Computed values

Task: estimate the DFT-r2SCAN result for cubic Laves phase ZrCo2 (+1.6% [001] uniaxial strain, lateral dimensions fixed).
Answer: intrinsic resistivity at 300 K 49 uOhm cm